crystal & system & theory & remark & ²H quadrupolar coupling constant (C_Q) [MHz] & quadrupolar asymmetry \\
\hline
non-crystalline In-Zn oxide of metal composition In:Zn = 2:1 & H atom (of a hydroxyl; nearest O at 0.980 and 1.91 Å; its O has Zn at 1.98 Å (which has 4 O), In at 2.21 Å (3 O)) at interstitial H (charge -1; as a hydroxyl; nearest metals Zn at 2.4 Å, In at 2.5 Å, Zn at 2.6 Å, In at 2.8 Å and In at 3.1 Å) & LAK on r2SCAN geometries & such values missed their lab check, which had only other elements; a learned potential made the glass; metals trap two of the electrons, and in HSE06 such forms are almost never as stable as charge +1; includes a lasting rearrangement of the glass & 0.249 & 0.04 \\
a-InGaZnO$_4$ at a low density of 5.53 g/cm³ & H atom (neighbours Ga at 1.69 Å (which has 3 O), In at 1.92 Å (4 O); nearest O at 2.68 and 2.74 Å) at an O vacancy with one H 3.2 Å away (charge -1; as H on metal; the missing O was bonded to 3 In and 1 Ga; the metals nearest to the vacant site are Zn at 1.4 Å, In at 1.8 Å, In at 2.3 Å, Ga at 3.0 Å and Ga at 3.5 Å) & HSE06 on r2SCAN geometries & such values missed their lab check, which had only other elements; a learned potential made the glass; metals trap two of the electrons, and in HSE06 such forms are almost never as stable as charge +1; includes a lasting rearrangement of the glass & 0.065 & 0.35 \\